{"compound": "clean (111) surface of iridium", "system": "Cl atom (in Cl3Ti; bonded to Ti) of the adsorbed product of the step TiCl4 → TiCl3* + Cl*, coverage 0.98 per nm²", "method": "r²SCAN ΔSCF on r²SCAN+rVV10 geometries", "remark": "not checked against measurements; the product may have lower forms", "Cl 2p3/2 binding energy shift relative to Cl bonded to Ti in gas-phase TiCl₄ (work function of the adsorbate-free surface added) [eV]": -2.35, "Cl 2p3/2 BE shift, initial-state part (adsorbate-free surface WF added, reference: Cl bonded to Ti in gas-phase TiCl₄) [eV]": -0.33, "Cl 2p3/2 BE shift due to final-state effects, referenced to Cl bound to Ti in TiCl₄ vapor (WF of the adsorbate-free surface added to the BE) [eV]": -2.02}
{"compound": "amorphous 1:3:6 indium-gallium-zinc oxide", "system": "Zn atom (bonded to 4 O; 3.18 Å from the defect) at an O vacancy (charge +2; the missing O was bonded to 1 Ga and 3 Zn; nearest metals Zn at 2.0 Å, Zn at 2.0 Å, Ga at 2.2 Å, Zn at 2.8 Å and Ga at 3.0 Å)", "method": "HSE06 on r²SCAN geometries", "remark": "such values missed their lab check; a learned potential made the glass; includes a lasting rearrangement of the glass", "nuclear quadrupole coupling constant C_Q of ⁶⁷Zn [MHz]": -19.8}
{"compound": "beta-Ga2O3", "space_group": "C2/m", "system": "Hf on Ga's site next to a vacancy of Ga, charge 0, spin 1, on the Ga site with 4 O at a mean 1.84 Å and the Ga site with 4 O at a mean 1.84 Å, about C2h symmetry, nucleus: Ga with 4 O at 1.82 to 1.86 Å, 4.28 Å from the atom with the most spin, mean of 2 alike", "method": "DD-PBE0 on HSE06 geometries", "e²qQ/h for ⁶⁹Ga [MHz]": 15.5, "spin density integrated over the atom's Voronoi cell [electrons]": 0.000}
{"compound": "elementary step Al(C2H5)2(Cp)* -> Al(C2H5)(Cp)* + C₂H₅* on the Al/Ni-terminated NiAl(110) slab", "method": "rev-vdW-DF2", "remark": "this method missed its lab check; an adsorbate's ring lies on the surface, and has nearly left its metal", "intrinsic activation energy of the surface step, from the adsorbed reactant [eV]": 0.34}
{"compound": "ordered Hf₀.₅Zr₀.₅O₂", "space_group": "Pc", "system": "Mg on the Hf site adjacent to interstitial H, net spin 1 μB at charge -2 and 0 μB at charge -3", "method": "HISS", "remark": "one charge is never the lowest (negative U); the pair isn't bound at some charges; one vibration describes it poorly; the host also self-traps holes; from an extrapolated curve; such barriers missed their lab check, and real ones can be far lower", "non-radiative hole-capture barrier by Marcus theory, starting from charge state -3 [eV]": 0.06}
{"compound": "amorphous 2:1:1 indium-gallium-zinc oxide", "system": "O atom (bonded to 1 In, 2 Ga and 1 Zn at 1.89 to 2.36 Å), defect-free, quenched sample 8", "method": "r2SCAN", "remark": "such values missed their lab check; a learned potential made the glass", "electric quadrupole coupling constant C_Q of the O-17 nucleus [MHz]": -3.48, "electric field gradient asymmetry parameter": 0.58}
{"compound": "Mo_Sn-doped Zn₂SnO₄ (P₄₁₂₂) at 6.25% Sn-site occupancy, 7.7×10²⁰ cm⁻³", "system": "periodic array of neutral dopants, at the undoped r2SCAN lattice, no spin-orbit coupling", "method": "LAK on r²SCAN geometries", "remark": "not checked against measurements", "band centre of the majority-spin Mo d states in the conduction band above the VBM [eV]": 2.77, "low-energy edge of the majority-spin molybdenum d level in the conduction band, referenced to the valence band top [eV]": 2.74, "maximum energy of the majority-spin Mo d-like conduction-band resonance above E_VBM [eV]": 2.78, "electron filling of the spin-majority Mo d-derived level in the conduction band [%]": 0.0, "PDOS weight on Mo of the majority-spin Mo-d conduction-band level [%]": 76}
{"compound": "a-MgSiO₃", "system": "reaction Si-O + HBr → Si-Br + H-O of one molecule with one Si-O bond, at one 1.64 Å bond picked for a low transition state, with the attacked Si bonded to 4 O, and the leaving O to 1 Si and 2 Mg at angles of 116° and 134° to the bond", "method": "rev-vdW-DF2 on r²SCAN+rVV10 geometries", "remark": "not checked against measurements; a learned potential made the glass; other bonds change too; the search is unsure in glasses with a metal", "E(pre-reaction complex) − E(empty glass) − E(free molecule) [eV]": 1.17}
{"compound": "wurtzite GaN", "system": "Sn on the Ga site adjacent to interstitial H, charge +1, spin 1/2, about Cs symmetry, nucleus: N with 3 Ga at 1.95 to 1.96 Å and 1 Sn at 2.07 Å, 2.07 Å from the atom with the most spin, mean of 2 alike", "method": "r²SCAN on HSE06 geometries", "remark": "this charge is never the stable one; in a test radical the isotropic part was over 25% off the all-electron value", "a_iso(¹⁴N) [MHz]": 29.2, "dipolar hyperfine coupling T of ¹⁴N (A∥ = A_iso + 2T) [MHz]": 5.10}
{"compound": "amorphous In-Ga-Zn oxide (In:Ga:Zn = 3:2:1)", "system": "In atom (bonded to 6 O; 3.81 Å from the defect) at an O vacancy holding one H (charge -1; as H on metal; the missing O was bonded to 1 In, 1 Ga and 1 Zn; nearest metals Zn at 1.9 Å, Ga at 1.9 Å, In at 2.2 Å, Ga at 3.2 Å and In at 3.7 Å)", "method": "r2SCAN", "remark": "not checked against measurements; a learned potential made the glass; metals trap two of the electrons, and in HSE06 such forms are almost never as stable as charge +1; without the cell's charged background, about 0.2 eV higher per unit of positive charge; with the core hole its sign may differ", "initial-state contribution to the In 1s binding energy shift from the average over In atoms in the defect-free film [eV]": -0.17, "In 1s binding energy shift without final-state effects, relative to the same atom in the absence of the defect [eV]": -0.31}
{"compound": "reaction Ru(C6H6)(chd)* → Ru(cyclo[CH2CHCHCHCHCH])(C6H6)* + H* on Al-terminated RuAl(100) precovered with 6.2 CH3 per nm²", "system": "1.61 nm² cell, chd: 1,3-cyclohexadiene", "method": "r²SCAN+rVV10//rev-vdW-DF2", "remark": "the same calculation in rev-vdW-DF2 missed its lab check on clean surfaces' barriers; any barrier to entering the layer is left out", "E_TS relative to the gas-phase reactant [eV]": 0.01}
{"compound": "zinc-blende Si₀.₅Ge₀.₅", "system": "P on the Ge site adjacent to P on the Si site, an ordered alloy, charge +1, spin 1/2, about C3v symmetry, nucleus: Si with 1 P at 2.30 Å and 3 Ge at 2.40 to 2.42 Å, 4.03 Å from the atom with the most spin, mean of 3 alike", "method": "DD-PBE0 on HSE06 geometries", "remark": "the isotropic part lacks core polarization", "isotropic hyperfine constant a(²⁹Si) [MHz]": 5.41, "²⁹Si dipolar hyperfine coupling T (A∥ = a_iso + 2T) [MHz]": -0.85}
{"compound": "N₂ adsorbed on the Mo(110) surface at an ethylbenzene precoverage of 1.7 nm⁻²", "system": "1.75 nm² cell, PhEt: ethylbenzene", "method": "rev-vdW-DF2", "remark": "the search may have missed a lower arrangement of the layer", "sum of net atomic Bader charges over the adsorbate [e]": -1.48, "Δφ on adsorption [eV]": -0.04, "wavenumber of the stiffest harmonic adsorbate mode [cm^-1]": 1060}
{"compound": "Ga on Al's site near the interface of Al2O3 on GaN(0001)", "system": "4.8 Å into the amorphous Al2O3 from interface 1, the Ga face, (0001), of GaN against Al2O3, at a site bonded to 4 O", "method": "HSE06", "remark": "one site in one model", "integrated spin density in charge state -1 [μ_B]": 1, "shortest bond length of the Ga atom, to O, charge state -1 [Å]": 1.858, "q_IAO(Ga), charge state -1 [e]": 0.83, "largest atomic Hirshfeld spin population, on Ga, charge state -1 [μ_B]": 0.50}
{"compound": "wurtzite AlN", "space_group": "P6₃mc", "system": "N self-interstitial, charge 0, Cs symmetry, local vibrational mode: the only one, mainly a stretch of N-N", "method": "RPBE at r²SCAN's lattice", "harmonic vibrational frequency [cm^-1]": 1216}
{"compound": "amorphous InGaZnO₄ surface model (OH coverage = 6.9 nm⁻²)", "system": "gain peak (mostly the Si-H stretch of SiH2 bonded to two O) in the infrared difference spectrum (after less before, reacting groups only, field normal to the surface, 20 cm-1 line width) of the step O-SiH2(NHtBu)* + H2O → O-SiH2(OH)* + tBuNH2 (earlier: SiH2(NHtBu)2 binds at O-H and loses NHtBu as tBuNH2), 1.2 nm² cell", "method": "r²SCAN+rVV10", "remark": "such values missed their lab check in r2SCAN+rVV10; one small patch, and a learned potential made the glass; the product may have lower forms", "harmonic frequency [cm^-1]": 2213}